Within RPBE//rev-vdW-DF2, TiF3 (Pm-3m) (remark: not checked against measurements; open d shells are described poorly without a U) is found to have a formation energy of -3.25 eV per atom. Experiment gives TiF3 (R-3c) a formation enthalpy of -343.1 kcal/mol (298 K).
Within r2SCAN+rVV10//rev-vdW-DF2, 3R-ZrCl2 (R3m) (remark: not checked against measurements) is found to have a formation energy of -2.04 eV per atom. Measurements on ZrCl2 (phase not stated) find a formation enthalpy of -502 kJ/mol (298.15 K).